Computed values

We ran SevenNet-l3i5 (machine-learned potential) on GaCuSiO4 [Cc] (remark: doubtful: it relaxed to a cell whose proportions differ from the given one's by over 8%; without LO-TO splitting) and found that its top optical phonon is 978 cm⁻¹.
When Cr3MnAg2O8 [R3m] is calculated with r2SCAN, the net moment is 0.8 μB per atom.